The (001) surface of ZrTiO4 (P2/c) (7.7 Å film) was studied in vdW-DF-C09, where its EA equals 3.6 eV.
Within DFT-PBE, the (11-20) AlGa2P3 surface (P3m1, #156) (7.7 Å thick) is found to have an EA of 4.2 eV.
The (010) surface of Hg2ZnTe3 (Imm2) (13.8 Å film) was studied in PBEsol+D3, where its EA equals 4.2 eV.
Within DFT-PBEsol, the (010) surface of Al4P3As (Cm) (7.8 Å film) is found to have an EA of 4.5 eV.